Calculated properties

## gas-phase protolysis WHCp2I + HI → WCp2I2 + H2
ωB97X-D3(BJ) results
W–I internuclear separation for the new bond in the first-listed product: 2.77 Å
Mayer bond order of the new W-I bond in the first product: 0.90
Hirshfeld partial charge on the W atom of the first product: 0.27 e
new H-H bond length (product 2): 0.76 Å
second-product Mayer bond order for the new H-H bond: 1.00